DFT results

At the LDA level, Sr2Au4ZnAgAl4 [C2/m] (remark: doubtful: it includes the strain energy of another functional's geometry) shows an energy of mixing from SrAu2AgAl2 and SrAu2ZnAl2 in the P-3m1 structure of -4.480 meV/atom.